At the PBEsol at r²SCAN's lattice level, interstitial C in 3C-SiC (space group F-43m) (3C polytype, charge 0, D2d symmetry) (remark: the ground state's spin is unsure) shows a C-C bond distance at the defect site of 1.370 Å.
According to DFT (r2SCAN), a C–C defect pair (C_As–C_As) in CuAu-I ordered InGaAs2 (In and Ga in alternate (001) planes (the real alloy is mostly random), charge +2, C1 symmetry) has a C-C bond distance at the defect in a 64-site cell with one k-point of 1.255 Å and a total spin magnetic moment of 0 Bohr magnetons.